Simulation summary

crystal; functional; E − E_rocksalt [meV atom⁻¹]
B3 magnesium oxide; DFT-PBEsol; 149.9